Computed values

Crystal & Space group & Case & Method & Remark & Result & experimental value \\
\hline
triclinic In$_{2}$Ag$_{13}$ & P$\bar{1}$ & - & RPBE & relaxed again to a volume 8% larger than its try's & E$_{ads}$(N) from RPBE 2.38 eV & - \\
monoclinic ThTl$_{2}$Se$_{3}$ & P2$_{1}$/m & (001) surface plane & r2SCAN+rVV10 & - & surface energy σ 0.24 J m-2 & - \\
orthorhombic PdCa$_{3}$Ge$_{3}$ & Cmcm & - & r2SCAN+rVV10 & - & ΔE$_{f}$ -0.76 eV/atom & - \\
tetragonal Al$_{6}$Co$_{5}$Mn & P4/mmm & - & r2SCAN meta-GGA & - & root-mean-square Fermi speed ⟨v_F²⟩^(1/2) 4.63 10⁵ m/s; ω$_{p}$,a 4.28 eV; b-axis plasma frequency 4.28 eV; ω$_{p}$ (E ∥ c) 2.51 eV & - \\
SrCa5O6 & C2/m & - & HSE06 hybrid DFT & - & calculated lowest direct bandgap 5.48 eV; theoretical density 3.70 g cm⁻³; decomposition energy (negative if stable) 18 meV/atom & - \\
AgHg2InS4 & I-42m & (001) surface & r2SCAN meta-GGA & - & ionization energy 5.73 eV & - \\
monoclinic SnAg$_{2}$Se$_{3}$ & Cc & (011) surface plane & r2SCAN+rVV10 & - & surface energy σ 0.48 J m-2 & - \\
monoclinic Bi$_{8}$Ga$_{15}$AgP$_{8}$ & C2 & - & r2SCAN+rVV10 & - & modulus of elasticity in shear 27 GPa; E 72 GPa & - \\
B20 rhenium monosilicide & - & - & r2SCAN meta-GGA & - & ΔE$_{f}$ -0.29 eV/atom & formation enthalpy = -42.6 kJ/mol (298 K) \\
orthorhombic lithium metasilicate & Cmc2$_{1}$ & (100) surface plane & G₀W₀@r2SCAN, with the vacuum from r2SCAN & - & EA (G0W0) -0.63 eV; G0W0 ionization potential of the most stable surface 8.35 eV & - \\
monoclinic Ti$_{3}$HfN & C2/m & (31$\bar{2}$) surface plane & r2SCAN meta-GGA & - & r2SCAN E$_{ads}$(H$_{2}$O, molecular) -0.96 eV & - \\
orthorhombic MgLa$_{2}$BaO$_{5}$ & Immm & - & r2SCAN+rVV10 & - & net spin moment 0.00 Bohr magnetons per atom & - \\